Simulation summary

Calculations on In₄S₂Te₃Se (space group No. 1) (+2% biaxial strain in the (010) plane) with GGA-PBEsol yield a computed energy gap of 0.86 eV.

With SOGGA, we obtain for WAg2Ni (space group Pmmm) a volume of 14.6 Å^3/atom.

Calculations on CaCu₂SiO₄ (space group No. 121) with GGA-PBEsol yield a formation energy per atom of -1.90 eV atom⁻¹.

Calculations on Rb₄Pt₂S₂TeSe (space group No. 8) with PET-OMAD-S (machine-learned potential) yield a Voigt–Reuss–Hill shear modulus of 13.95 GPa, a Young's modulus E in the Hill approximation of 36.19 GPa, a Poisson's ratio νH in the Hill approximation of 0.297, a polycrystalline longitudinal sound velocity of 2.882 km/s, a shear sound speed (polycrystalline) of 1.548 km/s and a Debye temperature from elastic constants of 168.3 K.

With DD-RSH-CAM, we obtain for Rb6Au4BrCl (space group I4/mmm) a computed energy gap of 1.78 eV.

With LC-ωPBE+SOC, we obtain for Na₂CaPbBr₆ (space group No. 146) a computed energy gap of 8.74 eV.

Calculations on Mg₃BN₃ (space group No. 123) (-1.6% biaxial strain in the (001) plane) with optB88-vdW yield a strain energy of 5.184 meV per atom and a ⟨σ∥⟩ (tension positive) of -4.832 GPa.

Calculations on CaIrNiSi₂ (space group No. 119) with vdW-DF2 yield a K0 of 100 GPa.